Simulation summary

Calculations on WPt2 (Immm) with RPBE (remark: not checked against measurements) yield a Fermi surface area summed over both spins of 33.5 Å⁻², a mean Fermi velocity of 6.13 ×10⁵ m/s and a density of states at the Fermi level of 0.611 states/(eV atom).
Calculations on hexagonal OsHfGe (P-62m) with DFT-HSE06 (remark: not checked against measurements; the lattice has imaginary phonons at 295 K in one or more functionals) yield a Fermi surface area summed over both spins of 18.5 Å⁻², a mean Fermi velocity of 6.66 ×10⁵ m/s and a density of states at the Fermi level of 0.318 states/(eV atom).